Q: What does HSE06 on r2SCAN geometries give for Sb-doped SiGe (F-43m, 8.7×10²⁰ cm⁻³, 3.7% of Si sites substituted) (ordered alloy phase, periodic dopants in the neutral charge state, undoped r2SCAN lattice vectors, spin-orbit effects omitted) (remark: not checked against measurements)?
A: The E_F − E_C is 0.269 eV.

Task: estimate the r2SCAN result for an In atom (bonded to 5 O; 2.90 Å from the defect) at an O vacancy holding one H (charge +1; as H on metal; the missing O was bonded to 3 In; nearest metals In at 1.9 Å, In at 2.0 Å, In at 2.9 Å, In at 3.6 Å and In at 3.7 Å) in In2O3 in the amorphous state (remark: such values missed their lab check, which had only other elements; a learned potential made the glass).
Answer: QCC C_Q for In-115 -261 MHz and electric-field-gradient (EFG) asymmetry η 0.60

Task: estimate the rev-vdW-DF2 result for SiI2CH3 adsorbed on Mo(110).
Answer: net Bader charge of the adsorbate -0.53 e, change in work function due to adsorption of one adsorbate per 1.12 nm² -0.61 eV and wavenumber of the stiffest harmonic adsorbate mode 2985 1/cm

Task: estimate the r2SCAN result for a free-standing wire, 1.35 nm across and running along [001], of CuAl2 in I4/mcm (periodic Al32Cu16 cell of 48 atoms, current parallel to the wire at 300 K, weighted by atomic-sphere projections) (remark: partly reconstructed from the ideal cut).
Answer: ballistic conductance fraction at undercoordinated sites 61.0 %